First-principles data

r2SCAN run on AsGa, Si_{As}-Si_{As} pair, energetically preferred configuration in each charge state finished: relaxation volume in charge state -1 with the Fermi level at the valence band maximum = -2.1 Å³, relaxation volume in charge state -1 with the Fermi level at the conduction band minimum = -19.8 Å³, (dE_f/dε_∥)_min over orientations, (001) biaxial strain, tension positive, q = -1, E_F = E_VBM = -4 meV/%, maximum dE_f/dε over defect orientations for biaxial tensile strain in the (001) plane, q = -1, E_F at the VBM = 41 meV/%, lowest slope of formation energy vs. tensile strain among defect orientations, uniaxial stress along [110], charge -1, Fermi level at the valence band maximum = -14 meV/%, strain coefficient of the formation energy (tension positive) for uniaxial loading along [110] with free lateral relaxation, most positive over orientations, charge -1, Fermi level at E_V = 55 meV/%
r2SCAN run on cubic ZnS (F-43m) with a 1.56% Br fraction on the S sublattice (4.0×10²⁰ cm⁻³), neutral dopants arranged periodically, cell fixed to the undoped r2SCAN cell (remark: not checked against measurements) finished: SOC correction to E_F − E_C in a rigid-band model of the pristine host at equal electron density = 0.000 eV
HISS run on alpha-Al2O3, Be_{Al} defect, N↑ − N↓ equivalent to 1 μB at q = 0 and 0 μB at q = -1 (remark: this method missed its lab check) finished: acceptor level (0/−) above E_v = 1.71 eV, acceptor level (0/−) below E_c = 7.74 eV
HSE06 run on cubic O3Y2, V_{O}-V_{Y} pair, charge -2, spin 1/2, on the Y site with 6 O at a mean 2.28 Å, about C1 symmetry, nucleus: O with 4 Y at 2.23 to 2.38 Å, 2.25 Å from the atom with the most spin finished: ¹⁷O A_iso = -9.01 MHz, anisotropic ¹⁷O hyperfine coupling constant b (A∥ = a + 2b) = -1.41 MHz, spin density integrated over the atom's Voronoi cell = 0.011 electrons, s contribution to the site's PAW-sphere spin magnetisation = 0.001 electrons, atomic p spin population ρ_p (PAW sphere) = 0.006 electrons
HSE06 ΔSCF on r²SCAN+rVV10 geometries run on amorphous HfO2 with a surface OH density of 6.7 nm⁻², Nb atom (bonded to 5 Cl, and to O of the surface) of intact adsorbed NbCl5, adsorption density 0.84 nm⁻² (remark: not checked against measurements; one small patch, and a learned potential made the glass; a bond of the surface opens; less sure, as electrons probably drifted into a level that the hole pulls down; less sure for a transition metal in a compound) finished: Nb 3d5/2 binding energy shift relative to Nb bonded to 5 Cl in gas-phase NbCl5 = -2.58 eV
ωB97M-V/C-PCM//B3LYP-D4 run on reaction of the OH⁻ anion with WO2(OH)–OWO2OH (model compound for WO3) that cleaves the W–O linkage in water, cluster-continuum, 1 added explicit waters, etchant at 1 M, hydrolysis path (remark: this method missed its lab check; the metal has fewer neighbors than in many solids, so may react far more easily than its film; the metal may hold too few waters; with so few waters the barrier may be far off; ωB97M-V's barriers on metals are below measured ones; forms with a further bridge, which can be much lower, were left out) finished: ΔG‡ at 25 °C (maximum rise in G from the reactants or any prior minimum) = 36.0 kJ mol⁻¹, lg(k/s⁻¹) per bond from Eyring theory at 25 °C and c(etchant) = 1 mol/L = 6.5
rev-vdW-DF2 run on a bilayer of GaSe-type Ga2SSe (Se-Ga-Ga-S from the bottom) on GaSe-type Ga2SSe (S-Ga-Ga-Se from the bottom) sliding from AbbA BaaB to AbbA CbbC stacking, sites lettered from the bottom, anions in capitals (remark: not checked against measurements; sensitive to the choice of valence shells) finished: interlayer binding energy (in AbbA BaaB stacking) = 15.94 meV/Å², sliding barrier height leaving AbbA BaaB stacking = 13.41 meV per unit cell, sliding barrier per area (out of AbbA BaaB stacking) = 1.136 meV/Å², sliding barrier out of AbbA CbbC stacking = 11.38 meV per unit cell, peak interlayer shear stress (out of AbbA BaaB stacking) = 254 MPa
r²SCAN+rVV10//rev-vdW-DF2 run on HCl on Al/Cu-terminated θ-CuAl2(101) (remark: the same calculation in rev-vdW-DF2 missed its lab check) finished: energy of adsorption (negative = exothermic) = -0.25 eV
r2SCAN run on Mg transport along the coincidence interface of Cu(111) with Ru(0001), 13:12 coincidence cell, rotation angle 16.1°, Ru strained by -2.7% and -2.7% (remark: this method missed its lab check; an idealized interface) finished: energy of substitutional Mg relative to the lowest-energy Mg configuration there = 0.00 eV, excess energy of the Mg_Cu–V_Cu defect complex over the most favorable Mg state there = 0.66 eV
PBEsol on r²SCAN geometries run on Ni3Si (Pm-3m), Cr_{Ni} defect, chemical potentials bounded by the elemental phases or spontaneous vacancy formation, competing compounds not considered (remark: not checked against measurements) finished: defect formation energy of dissolved Cr, Ni-rich chemical potentials, bulk Cr reference = 1.05 eV, defect formation energy of dissolved Cr, Si-rich chemical potentials, bulk Cr reference = 0.35 eV
LAK on r²SCAN geometries run on a-Ga-Zn-O (cation ratio Ga:Zn = 5:1), O atom (bonded to 3 Ga; 2.78 Å from the defect) at an O vacancy (charge 0; the missing O was bonded to 3 Ga; nearest metals Ga at 1.5 Å, Ga at 1.8 Å, Ga at 2.4 Å, Zn at 3.2 Å and Ga at 3.5 Å) (remark: such values missed their lab check; a learned potential made the glass) finished: oxygen-17 quadrupolar coupling C_Q = 5.59 MHz
r²SCAN+rVV10 run on amorphous SiOₓ with x = 1.75 (modelled as Si40O70), reaction Si-Si + HCl → Si-Cl + H-Si of one molecule with one Si-Si bond, at one 2.29 Å bond picked as typical, with the attacked Si bonded to 3 O and 1 Si, and the leaving Si to 3 O and 1 Si at angles of 108°, 109° and 111° to the bond, at the transition state (remark: the glass is a bond-switching model; other bonds change too) finished: imaginary frequency (rest of the glass fixed) = 313 cm⁻¹, separation between the attacked Si and the departing Si = 2.74 angstrom, r(Si_attacked–Cl_molecule) = 2.93 angstrom, d(Cl_molecule–H_transferred) = 2.08 angstrom, distance between the leaving Si and the transferred H = 1.59 angstrom
PBEsol + dilute-defect thermodynamics run on Al6Re (Cmcm), 0.2 at% Al above stoichiometry (remark: the same calculation in r2SCAN missed its lab check on diffusion in compounds; a lower path may exist; may not be converged with the cell's size) finished: effective activation energy for diffusion via Re vacancies along the b axis at 300 °C (formation + migration) = 4.18 eV
a collision-limit estimate on ωB97M(2)//PBE0-D3(BJ) run on gas-phase reaction Y(SiH3)3 → Y(SiH3)2 + SiH3 (remark: not checked against measurements) finished: common logarithm of an upper bound on the high-pressure-limit rate constant in s⁻¹ at 200 °C = -8.3, common logarithm of an upper bound on the high-pressure-limit rate constant in s⁻¹ at 300 °C = -3.8, common logarithm of an upper bound on the high-pressure-limit rate constant in s⁻¹ at 400 °C = -0.7
ωB97M-V/C-PCM//B3LYP-D4 run on Si nitride Si-N scission by H3PO4 (Si(NH2)3-NH2 cluster, aqueous phase), etchant 1 mol dm⁻³, 1 additional explicit solvent water, associative mechanism (remark: this method missed its lab check; ωB97M-V's Si-N barriers are far below those from measured etch rates) finished: ΔG‡ at 25 °C (maximum rise in G from the reactants or any prior minimum) = 27.5 kJ mol⁻¹, lg(k/s⁻¹) per bond from Eyring theory at 25 °C and c(etchant) = 1 mol/L = 8.0
r2SCAN run on Re-doped InGaZnO4 (R3m, 11.1% of Zn sites substituted, 1.4×10²¹ cm⁻³), crystal with Ga layers and Zn layers kept apart, neutral dopants (q = 0) in a periodic array, cell vectors fixed at the undoped r2SCAN lattice, site symmetry 1, no spin-orbit interaction (remark: not checked against measurements; another form is close in energy, and other methods may prefer it; one dopant per cell can't show mixed charge states) finished: free-electron-to-donor ratio n/N_D = 1